According to rev-vdW-DF2, the reaction Ru(Cp)* → Ru* + (Cp)* on Ru(0001) (remark: this method missed its lab check; DFT didn't follow the whole path) has a transition-state energy relative to the adsorbed reactant of 0.87 eV.
At the RPBE//rev-vdW-DF2 level, the dissociation step C2_ads → 2 C_ads on Mo(111) shows a transition-state energy relative to the adsorbed reactant of 1.92 eV.